Calculated properties

- (2×1)-reconstructed Ge(100) surface with one OH/H pair on every dimer and all OH on the same side of the row, etch step (*Ge)2(*GeH)Ge(OH) + HCl(g) → (*Ge)2(*GeH)GeCl + H2O(g) (HCl replacing OH), at the Ge that starts bonded to O at 1.80, Ge at 2.44, Ge at 2.45 and Ge at 2.52 Å, whose 1.80 Å bond breaks, 1.28 nm² cell: HSE06-D3(BJ)//r2SCAN+rVV10 (remark: r2SCAN+rVV10 missed its lab check on barriers; a higher saddle may lie on the way; a proton is already shared or passed in the adsorbed state; the saddle covers only a later part of the step) activation energy from the adsorbed state 0.18 eV
- α-cristobalite SiO2(101) at a hydroxyl coverage of 4.9 nm⁻² (one OH per silanol Si), reaction O-Si(NMe2)3* + NH3 → O-Si(NH2)(NMe2)2* + HNMe2 (co-reactant's ligand exchange; following O-H* + Si(NMe2)4 → O-Si(NMe2)3* + HNMe2; the grafted Si is bonded to one O of the surface), 1.63 nm² cell: rev-vdW-DF2//r2SCAN+rVV10 (remark: r2SCAN+rVV10 missed its lab check on barriers; a higher saddle may lie on the way) activation energy from the adsorbed state 1.39 eV, energy of the transition state with respect to the infinitely separated reactants 0.73 eV, E_a,rev (from adsorbed products) 1.31 eV
- Si0.5Ge0.5(100)-(2×1), with one F on each dimer atom, etch step (*Ge)(*Si)(*SiF)GeF + HF(g) → (*Ge)(*SiF)GeF2 + *SiH (HF breaking the Ge-Si back bond), at the Ge that starts bonded to F at 1.75, Si at 2.40, Si at 2.47 and Ge at 2.44 Å, whose 2.40 Å bond breaks, 1.22 nm² cell: r2SCAN+rVV10 (remark: this method missed its lab check on barriers; one random arrangement of the alloy) activation energy from the adsorbed state 1.83 eV, E_TS (relative to separated reactants) 1.23 eV, backward activation energy E_a,b 1.28 eV
- Si(100)-(2×1):H with one H per dimer atom, etch step (*Si)2(*SiH)Si• + CF4(g) → (*Si)2(*SiH)SiF + CF3(g) (the dangling bond taking F from CF4), 1.18 nm² cell: HSE06-D3(BJ)//r2SCAN+rVV10 with a ωB97M-V cluster correction (remark: r2SCAN+rVV10 missed its lab check on barriers; semilocal DFT tends to lower or remove radicals' barriers) activation energy from the adsorbed state 1.66 eV, E_TS (relative to separated reactants) 1.52 eV, reverse barrier height measured from the adsorbed product state 1.86 eV, maximum energy increase from any state to any later state along the reaction path, counting desorption 1.66 eV
- β-Si3N4(0001) with 6.0 NH2 and 6.0 NH per nm², etch step (*N)2(*NH)Si(CF3) + HF(g) → (*N)2SiF(CF3) + *NH2 (HF breaking the Si-N back bond (to *NH)), 1.50 nm² cell: RPBE//r2SCAN+rVV10 (remark: r2SCAN+rVV10 missed its lab check on barriers; a higher saddle may lie on the way; the path runs on past a lower adduct) activation energy from the adsorbed state 2.17 eV
- hydroxylated α-Al2O3(0001) surface (15.3 bridging OH nm⁻²), reaction O-H* + (O)2Al(OiPr)* → (O)3Al* + iPrOH (later ligand exchange; following O-H* + AlMe2(OiPr) → O-AlMe(OiPr)* + CH4 and then O-H* + O-AlMe(OiPr)* → (O)2Al(OiPr)* + CH4; the grafted Al is bonded to two O and one OH of the surface), 1.37 nm² cell: rev-vdW-DF2//r2SCAN+rVV10 (remark: r2SCAN+rVV10 missed its lab check on barriers) activation energy 0.67 eV, activation energy of the reverse reaction starting from the adsorbed products 0.27 eV, energetic span δE, max(E_j − E_i) with state j after state i, desorption included 1.77 eV